Simulation summary

* the reaction Ru(EtCp)2(g) + 28 O3(g) → Ru(s) + 14 CO2(g) + 9 H2(g) + 28 O2(g): CCSD(T) with measured sublimation enthalpies reaction enthalpy at 298 K -99.85 eV